Calculated properties

- CuPdSn$_8$ (C222): GGA-PBEsol θ$_D$ from the mean sound velocity 202.7 K
- Mg$_4$Zn$_4$S$_5$Se$_3$ (P3m1): GGA-PBEsol θ$_D$ from the mean sound velocity 291.1 K